Calculated properties

formula; space group; case; theory; result
CoPd; P-6m2; on the lattice of CoFe; GGA-PBE; "mean nearest-neighbor separation 2.418 angstrom; mean bond length between the Pd site and its 12 nearest neighbours 2.436 angstrom"
LaCl3; -; sheet; GGA-PBEsol; "mean nearest-neighbor separation 2.773 angstrom; thickness between the outermost atoms 3.092 angstrom; unit-cell edge length a 7.442 angstrom; mean bond length between the La site and its 6 nearest neighbours 2.773 angstrom"
In3GaSe4; -; free-standing 2D crystal, biaxial strain ε_∥ = +2%; GGA-PBEsol; "mean nearest-neighbor separation 2.562 angstrom; thickness between the outermost atoms 5.303 angstrom; minimum first-shell coordination distance d_min of In 2.628 angstrom; longest In bond length in the first coordination shell 2.761 angstrom"
A15 Mo3Ge; -; in the unit cell of Mo3Pt; DFT-LDA; "mean nearest-neighbor separation 2.541 angstrom; mean bond length between the Ge site and its 12 nearest neighbours 2.760 angstrom"
AgAuF4; I4/mcm; on the lattice of NaAuF4; GGA-PBE; "mean nearest-neighbor separation 2.064 angstrom; mean bond length between the Ag site and its 8 nearest neighbours 2.509 angstrom"
NaF2; -; free-standing 2D crystal; GGA-PBEsol; "mean nearest-neighbor separation 2.089 angstrom; thickness between the outermost atoms 0.000 angstrom; length of lattice vector b 7.710 angstrom; mean bond length between the Na site and its 4 nearest neighbours 2.181 angstrom"
zinc germanium nitride; No. 160; under biaxial strain of +1.6% in the (0001) plane, other dimensions fixed; GGA-PBEsol; "mean nearest-neighbor separation 1.889 angstrom; minimum first-shell coordination distance d_min of N 1.789 angstrom; longest N bond length in the first coordination shell 2.100 angstrom"
Al6P5As; No. 156; under biaxial strain of +2% in the (0001) plane, other dimensions fixed; GGA-PBEsol; "mean nearest-neighbor separation 2.394 angstrom; minimum first-shell coordination distance d_min of Al 2.385 angstrom; longest Al bond length in the first coordination shell 2.473 angstrom"
WMo; Cmmm; +1.6% uniaxial strain along [001], other dimensions held; GGA-PBE; "mean nearest-neighbor separation 2.749 angstrom; minimum first-shell coordination distance d_min of Mo 2.749 angstrom; longest Mo bond length in the first coordination shell 2.775 angstrom"
ZrMo3N4; No. 164; +2.25% [1-100]/[0001] shear strain; r²SCAN; "mean nearest-neighbor separation 2.167 angstrom; minimum first-shell coordination distance d_min of Mo 2.151 angstrom; longest Mo bond length in the first coordination shell 2.224 angstrom"
TaNbCo4; No. 166; ε = -3% along [1-100], all other strain components zero; GGA-PBEsol; "mean nearest-neighbor separation 2.422 angstrom; minimum first-shell coordination distance d_min of Ta 2.665 angstrom; longest Ta bond length in the first coordination shell 2.873 angstrom"
TiTe2; -; sheet; DFT-LDA; "mean nearest-neighbor separation 2.718 angstrom; thickness between the outermost atoms 3.481 angstrom; unit-cell edge length a 3.617 angstrom; mean bond length between the Te site and its 3 nearest neighbours 2.718 angstrom"